Computed values

Compound & System & Method & Remark & Result \\
\hline
an isolated pair of neutral Kr and Ba atoms & lowest electronic state found, spin-unrestricted & scalar-relativistic r²SCAN & - & net unpaired electron count at an internuclear distance of 2.8 Å 0.00; net unpaired electron count at an internuclear distance of 3 Å 0.00; net unpaired electron count at an internuclear distance of 3.25 Å 0.00; net unpaired electron count at an internuclear distance of 3.5 Å 0.00; net unpaired electron count at an internuclear distance of 3.75 Å 0.00; net unpaired electron count at an internuclear distance of 4 Å 0.00 \\
an isolated pair of neutral N and In atoms & lowest electronic state found, spin-unrestricted & scalar-relativistic LDA & unlike r2SCAN's & net unpaired electron count at an internuclear distance of 1.6 Å 0.00 \\
isolated system of one neutral helium atom and one neutral ruthenium atom & lowest electronic state found, unrestricted calculation & scalar-relativistic Hartree-Fock & unlike r2SCAN's & net unpaired electron count at an internuclear distance of 0.07 Å 2; net unpaired electron count at an internuclear distance of 0.1 Å 2; net unpaired electron count at an internuclear distance of 0.2 Å 2; net unpaired electron count at an internuclear distance of 1.4 Å 4; net unpaired electron count at an internuclear distance of 1.5 Å 4; net unpaired electron count at an internuclear distance of 1.6 Å 4 \\
an isolated pair of neutral I and Ir atoms & lowest electronic state found, spin-unrestricted & scalar-relativistic LDA & unlike r2SCAN's & net unpaired electron count at an internuclear distance of 0.4 Å 0.00 \\
an isolated pair of neutral Xe and Hf atoms & lowest electronic state found, spin-unrestricted & scalar-relativistic r²SCAN & - & net unpaired electron count at an internuclear distance of 1 Å 0.00; net unpaired electron count at an internuclear distance of 1.1 Å 0.00; net unpaired electron count at an internuclear distance of 1.2 Å 0.00; net unpaired electron count at an internuclear distance of 1.3 Å 2; net unpaired electron count at an internuclear distance of 1.4 Å 4; net unpaired electron count at an internuclear distance of 2.6 Å 2 \\
an isolated pair of neutral Ag and Sb atoms & lowest electronic state found, spin-unrestricted & scalar-relativistic ωB97M-V & unlike r2SCAN's & net unpaired electron count at an internuclear distance of 0.5 Å 2 \\
isolated system of one neutral vanadium atom and one neutral arsenic atom & lowest electronic state found, unrestricted calculation & scalar-relativistic r²SCAN & - & net unpaired electron count at an internuclear distance of 1.2 Å 4; net unpaired electron count at an internuclear distance of 1.3 Å 4; net unpaired electron count at an internuclear distance of 1.4 Å 4; net unpaired electron count at an internuclear distance of 1.5 Å 4; net unpaired electron count at an internuclear distance of 1.6 Å 2; net unpaired electron count at an internuclear distance of 1.8 Å 2 \\
isolated system of one neutral potassium atom and one neutral molybdenum atom & lowest electronic state found, unrestricted calculation & scalar-relativistic LDA & unlike r2SCAN's & net unpaired electron count at an internuclear distance of 1.8 Å 3 \\
an isolated pair of neutral V and In atoms & lowest electronic state found, spin-unrestricted & scalar-relativistic r²SCAN & - & net unpaired electron count at an internuclear distance of 0.25 Å 2; net unpaired electron count at an internuclear distance of 0.3 Å 2; net unpaired electron count at an internuclear distance of 0.35 Å 2; net unpaired electron count at an internuclear distance of 0.4 Å 2; net unpaired electron count at an internuclear distance of 0.45 Å 2; net unpaired electron count at an internuclear distance of 0.5 Å 4 \\
isolated system of one neutral lanthanum atom and one neutral tantalum atom & lowest electronic state found, unrestricted calculation & scalar-relativistic Hartree-Fock & unlike r2SCAN's & net unpaired electron count at an internuclear distance of 0.4 Å 2; net unpaired electron count at an internuclear distance of 1.5 Å 2; net unpaired electron count at an internuclear distance of 1.6 Å 2; net unpaired electron count at an internuclear distance of 1.8 Å 2 \\
isolated system of one neutral rhodium atom and one neutral rhenium atom & lowest electronic state found, unrestricted calculation & scalar-relativistic ωB97M-V & unlike r2SCAN's & net unpaired electron count at an internuclear distance of 1.8 Å 2 \\
system of two uncharged Sr atoms in free space & lowest electronic state found, unrestricted calculation & scalar-relativistic r²SCAN & - & net unpaired electron count at an internuclear distance of 3.75 Å 0.00; net unpaired electron count at an internuclear distance of 4 Å 0.00 \\